SnSrSb$_{2}$ in I$\bar{4}$2d
functional: r²SCAN
E$_{form}$: -0.47 eV/atom

LiGeS$_{2}$ in R$\bar{3}$m
functional: r²SCAN
K$_{0}$: 59 GPa

LaVO3 in Pnma
functional: HSE06, on the structure from r2SCAN+U
electronic part of the relative permittivity (ε$_{el}$): 5.11

TiHf$_{2}$K$_{6}$Te$_{6}$Cl$_{3}$ in P$\bar{3}$1m
functional: r2SCAN+rVV10
remark: the magnetic order is undecided
magnetization M: 0.00 μB/atom

SnZn$_{2}$Cs$_{4}$GeTe$_{8}$ in P$\bar{1}$
functional: r2SCAN+rVV10
D$_{calc}$: 4.88 g/cc
decomposition energy ΔE$_{d}$ (compound minus competing phases): 1 meV atom⁻¹
E$_{coh}$: 2.90 eV/atom

GaZnCu$_{2}$Si$_{2}$P$_{3}$S$_{3}$ in P2
functional: HSE
n-type Fermi surface complexity factor N$_{v}$*K* from HSE06: 1.4
HSE06 electron effective mass along the lightest direction: 0.25 m_0
smallest HSE06-calculated vertical energy difference between the electron band and the next band near the CB edge: 0.13 eV
assured electron Fermi-surface complexity factor N$_{v}$*K* at the HSE06 level: 1.4
assured electron DOS mass m$_{de}$ calculated with the HSE06 hybrid functional: 0.49 m_0
minimum direct CB1–CB2 splitting near the CBM (HSE06, up to 5 eV): 0.13 eV

Al$_{3}$ReTm$_{2}$ in P6$_{3}$/mmc
functional: r²SCAN
volume: 18.8 Å3/atom

CsLaIn4I8 in #1
functional: r2SCAN+rVV10
K$_{0}$: 13 GPa

(0001)-oriented GaZn$_{3}$Mo$_{2}$ surface in P6$_{3}$/mmc
functional: r²SCAN
surface energy γ: 1.72 J/m²

Sn$_{5}$MgY$_{2}$CaSr$_{3}$O$_{18}$ in P2$_{1}$/m
functional: HSE
E$_{form}$: -2.41 eV/atom

Ca5Sm2Rh in C2/m, (100) surface
functional: r²SCAN
surface energy γ: 0.46 J/m²

ZrSi2-type hafnium disilicide
functional: r²SCAN
D$_{calc}$: 8.02 g/cc
decomposition energy ΔE$_{d}$ (compound minus competing phases): 12 meV atom⁻¹
E$_{coh}$: 5.82 eV/atom
DOS at E$_{F}$: 0.21 per eV per atom
measured: density = 8030 kg/m³, or 8.03 g/cm³ (C49)

B2O4Zn in I-4, temperature: 300, mass of: Zn, mass: 9.0
functional: Boltzmann equation in r2SCAN, with Zn's mass set to 9
relative coherence contribution to the lattice thermal conductivity at 300 K (BTE, r2SCAN, one element's mass changed): 0.33 %
four-phonon scattering fraction for heat-carrying modes at 300 K from the Boltzmann transport equation with r2SCAN and an altered atomic mass for one element: 3.0 %
phonon MFP at 50% κ$_{L}$ accumulation at 300 K from the r2SCAN BTE with the atomic mass of one element modified: 102.0 nm
lattice thermal conductivity along the a axis at 300 K from the Boltzmann transport equation in r2SCAN with the atomic mass of one element changed: 60.47 W/mK
b-axis lattice thermal conductivity at 300 K (BTE, r2SCAN) with the atomic mass of one element changed: 60.47 W/mK
lattice thermal conductivity along the c axis at 300 K (BTE, r2SCAN, one element's mass modified): 60.20 W/mK

MnGe$_{3}$O$_{8}$ in Immm, temperature: 300
functional: Boltzmann equation in r2SCAN
remark: without scattering by spins
κ$_{l}$,avg (300 K, phonon BTE, r2SCAN): 39.06 W/mK
lattice thermal conductivity along the least conductive direction at 300 K (r2SCAN): 31.8 W/mK
highest-to-lowest directional ratio of lattice thermal conductivity κ$_{l}$ at 300 K obtained by solving the BTE with r2SCAN force constants: 1.58

CdAuPd$_{2}$ in P4/mmm
functional: r2SCAN, harmonic
r2SCAN wavenumber of the lowest Γ-point optical phonon (negative when imaginary): 76 1/cm
highest zone-centre mode frequency from r²SCAN, neglecting LO–TO splitting: 183 1/cm
lowest wavenumber of the cell-doubling phonons calculated with r2SCAN (negative if imaginary): 44 1/cm
largest-magnitude imaginary frequency in the r2SCAN phonon spectrum (shown as negative, 0 if none): 0 1/cm
highest frequency in the r²SCAN phonon dispersion: 187 1/cm
r²SCAN mean phonon frequency: 117 1/cm

SnSr$_{2}$AsF$_{3}$ in P3m1
functional: rev-vdW-DF2
volume: 21.9 Å3/atom

Rb4Cu2HgO4 in C2/m, temperature: 300
functional: Boltzmann equation in PET-MAD, on a structure that the potential relaxed and DFT didn't
MLIP-BTE ⟨κ$_{lat}$⟩ at 300 K: 0.55 W/mK
lattice thermal conductivity along the most conductive direction at 300 K from the Boltzmann transport equation with a machine-learned potential: 0.66 W/mK
lowest principal lattice thermal conductivity (LTC) at 300 K from a phonon BTE calculation with a machine learning potential (MLP): 0.43 W/mK
ratio of maximum to minimum directional lattice thermal conductivity at 300 K from the Boltzmann transport equation with a machine learning interatomic potential: 1.52
direction-averaged LTC in the isotopically pure limit at 300 K (MLP-based phonon BTE): 0.55 W/mK
mean relative phonon linewidth at 300 K (BTE, machine-learning potential): 6.70 %

NaMgPdAgBiSb in R3m
functional: r2SCAN+rVV10
minimum plasma frequency over polarization directions: 4.75 eV
principal plasma energy ratio ħω_p,mid/ħω_p,max: 1
flat-surface absorptance averaged over the solar spectrum: 41 %
visible light transmission (VLT) at 10 nm film thickness: 78 %
plasmonic quality factor −ε$_{1}$/ε$_{2}$ at 633 nm: 1.01
power reflection coefficient at 633 nm: 53 %

MgYSi$_{2}$O$_{5}$N in C2, temperature: 300
functional: r²SCAN
κ$_{L}$ along c at 300 K (r2SCAN-BTE): 9.78 W/mK

Mg$_{6}$Sr$_{3}$Si$_{5}$ in P6$_{3}$/m
functional: HSE
theoretical band gap: 0.43 eV

Cs4Mg3Br4Cl6 in I4/mmm
functional: r²SCAN
shear modulus: 12 GPa
modulus of elasticity: 30 GPa

CaFeO$_{3}$ (calcium ferrate(IV)) in P2$_{1}$/m
functional: r²SCAN
K$_{0}$: 148 GPa

Be$_{2}$HgTe$_{3}$ in Fdd2, temperature: 900, bands: hse06, carriers: holes, doping: 19
functional: AMSET without the carriers' screening of phonons (r2SCAN's bands fitted to HSE06's, with spin-orbit coupling)
thermoelectric power from AMSET for 10¹⁹ holes/cm³ at 900 K: 394 μV K⁻¹
maximum p-type power factor at 900 K from AMSET: 11.4 μW/(cm K²)
peak thermoelectric power factor (PF) for holes along the most favorable axis calculated with AMSET at 900 K: 14.9 μW/(cm K²)
p-type power factor anisotropy at 900 K (AMSET, best-axis peak over worst-axis value at the same doping): 2.1
p-type zT_max at 900 K for an assumed κ$_{lat}$: 0.70

ZnSnN2 in Pmc21, (010) surface
functional: r²SCAN
semilocal ionization energy: 5.64 eV
E$_{vac}$ − E$_{CBM}$ (semilocal DFT): 5.18 eV